Computed values

[HSEsol] Ti2VC (space group P63/mmc): density of electronic states g(E) within roughly 0.2 eV on either side of the Fermi level = 0.718 states/eV per atom
[r²SCAN] NbV5W4 (space group P4/mmm), (1 1 0) face, t_film = 8.6 Å: density of electronic states g(E) within roughly 0.2 eV on either side of the Fermi level = 0.963 states/eV per atom